Formula  System  Functional  Remark  Result
Pca2_1 Hf0.5Zr0.5O2(001) ferroelectric capacitor with RuAl(110) top and bottom electrodes in short circuit  8 cation planes thick, ordered alloy, CsCl-type RuAl strained to fit the film, abrupt single-domain model, polarization counted from cubic fluorite, with 1 O removed for each outermost cation at its top interface, polarized toward the top interface, at the interface that the polarization points away from  r2SCAN+rVV10  not checked against measurements  number of contacts per unit area between film Zr and electrode Ru atoms 6.3 per nm²; d_min(Zr_film–Ru_electrode) 2.68 Å; average Zr(film)–Ru(electrode) contact distance 3.21 Å; number of contacts per unit area between film Hf and electrode Ru atoms 6.3 per nm²; d_min(Hf_film–Ru_electrode) 2.71 Å; average Hf(film)–Ru(electrode) contact distance 3.28 Å
a shorted capacitor of monoclinic (P21/c) ZrO2 (001) between RuAl(110) electrodes  8 cation planes thick, clamped to the polar phase's lattice, twofold axis a along the polar phase's long axis, CsCl-type RuAl strained to fit the film, abrupt single-domain model, at the narrower of its two interfaces  r2SCAN+rVV10  not checked against measurements  number of contacts per unit area between film Zr and electrode Ru atoms 13.8 per nm²; d_min(Zr_film–Ru_electrode) 2.66 Å; average Zr(film)–Ru(electrode) contact distance 3.18 Å; number of contacts per unit area between film Zr and electrode Al atoms 13.8 per nm²; d_min(Zr_film–Al_electrode) 2.88 Å; average Zr(film)–Al(electrode) contact distance 3.24 Å